DFT results

Formula  Space group  Method  Magnetization M [Bohr magnetons per atom]
AgAsO3  C2/c  r2SCAN meta-GGA  0.00
CaCuSnS2  P4/nmm  r2SCAN meta-GGA  0.00